First-principles data

transition-state theory on rev-vdW-DF2//r2SCAN+rVV10 run on clean TiN(100), MoOF4 adsorbed on a full inhibitor layer of aniline (bound by aniline → C6H6N* + ½ H2; 4.5 per nm²), less one molecule per cell,, in-plane cell area 1.78 nm², pressure of the gas 10 Pa (remark: not checked against measurements; with estimated vibrations) finished: log10 θ_mol,eq (fractional, non-reactive) at 400 °C = 0.0
transition-state theory on rev-vdW-DF2//r2SCAN+rVV10 run on amorphous SiO₂ surface with an OH density of 4.1 nm⁻², bis(ethylcyclopentadienyl)ruthenium adsorbed on a full inhibitor layer of trimethoxy(propyl)silane (bound by Si(nPr)(OMe)3 + H* → SiC5H13O2* + CH4O; 2.8 per nm²), less one molecule per cell,, in-plane cell area 1.45 nm², pressure of the gas 10 Pa (remark: not checked against measurements; one patch of a glass that a learned potential made; the slab has a lower form; with estimated vibrations) finished: log10 θ_mol,eq (fractional, non-reactive) at 250 °C = -8.0
transition-state theory on r2SCAN+rVV10 run on a-Si₃N₄ with 4.3 NH₂/nm² and 4.3 NH/nm², RuO4 adsorbed on a full inhibitor layer of CF3COOH (bound by CF3COOH + NH2* → C2O2F3* + NH3; 3.4 per nm²), in-plane cell area 1.16 nm², pressure of the gas 10 Pa (remark: not checked against measurements; one patch of a glass that a learned potential made; the slab has a lower form; with estimated vibrations) finished: log10 θ_mol,eq (fractional, non-reactive) at 250 °C = -6.3
transition-state theory on r2SCAN+rVV10 run on clean tungsten (110) surface, HfI4 adsorbed on a full inhibitor layer of 3-hexyne (bound by hexyne → C6H9* + ½ H2; 3.4 per nm²), in-plane cell area 1.48 nm², pressure of the gas 10 Pa (remark: not checked against measurements; with estimated vibrations) finished: log10 θ_mol,eq (fractional, non-reactive) at 250 °C = -9.1
transition-state theory on r2SCAN+rVV10 run on amorphous Al₂O₃ surface with an OH density of 7.2 nm⁻², H2O adsorbed on a full inhibitor layer of butylphosphonic acid (bound by BuPO3H2 + OH* → PC4H10O3* + H2O; 5.4 per nm²), in-plane cell area 1.11 nm², pressure of the gas 10 Pa (remark: this method missed its lab check on layers' densities and losses; one patch of a glass that a learned potential made; the reference surface relaxed to a lower form; the slab has a lower form) finished: log10 θ_mol,eq (fractional, non-reactive) at 250 °C = -7.2
transition-state theory on r2SCAN+rVV10 run on clean ruthenium (0001) surface, H2O adsorbed on a full inhibitor layer of hexamethyldisilazane (bound by SiMe3(NHSiMe3) → Si2C6H18N* + ½ H2; 1.9 per nm²), in-plane cell area 1.57 nm², pressure of the gas 10 Pa (remark: this method missed its lab check on layers' densities and losses) finished: log10 θ_mol,eq (fractional, non-reactive) at 250 °C = -7.6
transition-state theory on r2SCAN+rVV10 run on amorphous HfO₂ surface with an OH density of 6.7 nm⁻², HfI4 adsorbed on a full inhibitor layer of aniline (bound by aniline + OH* → C6H6N* + H2O; 4.2 per nm²), in-plane cell area 1.19 nm², pressure of the gas 10 Pa (remark: not checked against measurements; one patch of a glass that a learned potential made; with estimated vibrations) finished: log10 θ_mol,eq (fractional, non-reactive) at 250 °C = -9.3